Calculated properties

Within HSE06 hybrid DFT, the Ge_Al-O_N associate in wurtzite AlN (charge -1, spin 1/2, about C1 symmetry, nucleus: N with 4 Al at 1.88 to 1.90 Å, 3.47 Å from the atom with the most spin) (remark: this charge is never the stable one) is found to have a ¹⁴N isotropic hyperfine coupling constant of 17.7 MHz, a ¹⁴N anisotropic hyperfine constant b (A∥ = a + 2b) of 1.46 MHz, a quadrupolar coupling constant CQ for nitrogen-14 of 0.16 MHz, a quadrupolar asymmetry parameter ηQ of 0.20, a N↑ − N↓ in the atom's Voronoi cell of 0.038 electrons and a l = 0 projected spin population in the atom's PAW sphere of 0.006 electrons.
The Au_i defect in wurtzite GaN (P6_3mc) (charge 0, spin 1/2, about C1 symmetry, nucleus: N with 3 Ga at 1.92 to 1.95 Å and 1 Au at 2.04 Å, 2.7 Å from the atom with the most spin) was studied in r2SCAN on HSE06 geometries (remark: in a test radical the isotropic part was over 25% off the all-electron value), where its ¹⁴N isotropic hyperfine coupling constant equals 34.2 MHz and its ¹⁴N anisotropic hyperfine constant b (A∥ = a + 2b) equals 5.91 MHz.